Simulation summary

[r2SCAN] BaRuAuP in P4/nmm: ε2^inter(0.5 eV) = 26, ε2^inter(0.75 eV) = 40, ε2^inter(1 eV) = 24, ε2^inter(1.25 eV) = 13, ε2^inter(1.5 eV) = 11, ε2^inter(2 eV) = 13
[r2SCAN] PdAu3Zn4 in Pmma: ε2^inter(0.5 eV) = 78, ε2^inter(0.75 eV) = 24, ε2^inter(1 eV) = 9.5, ε2^inter(1.25 eV) = 5.3, ε2^inter(1.5 eV) = 3.9, ε2^inter(2 eV) = 2.6
[r2SCAN] Mg2Ni2H5 in P4/mmm: ε2^inter(3 eV) = 7.1, ε2^inter(5 eV) = 4.3
[r2SCAN] CaNi3Ge2 in P63/mmc: ε2^inter(0.5 eV) = 31, ε2^inter(0.75 eV) = 16, ε2^inter(1 eV) = 16, ε2^inter(1.25 eV) = 14, ε2^inter(1.5 eV) = 13, ε2^inter(2 eV) = 11